CoNi<sub>2</sub>Cu in I-4m2, neutral Va<sub>Ni</sub> (site 1 of 2), 36-atom simulation cell
functional: BEEF-vdW
density of states within about 0.4 eV of the Fermi level: 1.169 states/eV per atom
spin polarisation near the Fermi level: -68.45 %
net spin moment of the cell: 24.44 μB
largest spin moment on one atom: 1.707 μB

Hf<sub>6</sub>NbC<sub>4</sub>N<sub>3</sub> in Cm
functional: GGA-PBEsol
density of states within about 0.4 eV of the Fermi level: 0.216 states/eV per atom